We ran r²SCAN with spin–orbit coupling on conduction electrons in BiB3F12 (P6_3/m) (remark: The electrons are so heavy that they may hop rather than move in bands, which the calculation assumes) and found that its thermoelectric power at 900 K and a carrier density of 1e+18 cm⁻³ is -789 μV K⁻¹, its thermoelectric power at 900 K and a carrier density of 1e+19 cm⁻³ is -590 μV K⁻¹, its thermoelectric power at 900 K and a carrier density of 1e+20 cm⁻³ is -391 μV K⁻¹ and its thermoelectric power at 900 K and a carrier density of 1e+21 cm⁻³ is -184 μV K⁻¹.
When ScPSe2S2 (P-1) is calculated with r²SCAN+rVV10, the r.m.s. amplitude of vibration of selenium parallel to the a axis at 298 K is 0.117 Å, the rms displacement of Se along the b axis at 298 K is 0.105 Å, the rms displacement of Se along c at 298 K is 0.149 Å, the r.m.s. amplitude of vibration of sulfur parallel to the a axis at 298 K is 0.114 Å, the rms displacement of S along the b axis at 298 K is 0.142 Å and the rms displacement of S along c at 298 K is 0.135 Å.
We ran r2SCAN meta-GGA on RhPtAgO4 (Imma) and found that its phonon free energy Fph(50 K) is 67 meV/atom, its phonon free energy Fph(100 K) is 65 meV/atom, its phonon free energy Fph(200 K) is 55 meV/atom, its phonon free energy Fph(298 K) is 38 meV/atom, its phonon free energy Fph(600 K) is -50 meV/atom and its phonon free energy Fph(1000 K) is -221 meV/atom.
We ran r2SCAN meta-GGA on Lu2Ba2O5 (Ima2) (at 300 K) and found that its upper cut-off frequency enclosing 50% of the integrated spectral thermal conductivity κ(ω) for 100 nm grains is 46 cm-1 and its upper cut-off frequency enclosing 90% of the integrated spectral thermal conductivity κ(ω) for 100 nm grains is 237 cm-1.
We ran r2SCAN meta-GGA on TiSr6O8 (Fm-3m) and found that its thermal-expansion term (dE_g/dT)_TE at 300 K is -0.22 meV/K, its thermal-expansion term of the zero-point band-gap renormalisation is -41 meV and its implicit (lattice dilation) shift of Eg at 300 K from its static-lattice value is -83 meV.
When chlorothionite (K2CuSO4Cl2) is calculated with r2SCAN meta-GGA, the one-dimensional r.m.s. amplitude of vibration of potassium atoms at 298 K is 0.154 Å, the one-dimensional r.m.s. amplitude of vibration of copper atoms at 298 K is 0.157 Å, the one-dimensional r.m.s. amplitude of vibration of sulfur atoms at 298 K is 0.124 Å, the one-dimensional r.m.s. amplitude of vibration of chlorine atoms at 298 K is 0.154 Å and the one-dimensional r.m.s. amplitude of vibration of oxygen atoms at 298 K is 0.155 Å.
When PdH2S4O14 (P21/c) is calculated with r²SCAN+rVV10 and HSE06, the static dielectric constant ε0 is 5.0.
When holes in MgSO4 (Cmcm) is calculated with r²SCAN with spin–orbit coupling, the thermoelectric power at 600 K and a carrier density of 1e+18 cm⁻³ is 781 μV K⁻¹, the thermoelectric power at 600 K and a carrier density of 1e+19 cm⁻³ is 582 μV K⁻¹, the thermoelectric power at 600 K and a carrier density of 1e+20 cm⁻³ is 385 μV K⁻¹ and the thermoelectric power at 600 K and a carrier density of 1e+21 cm⁻³ is 195 μV K⁻¹.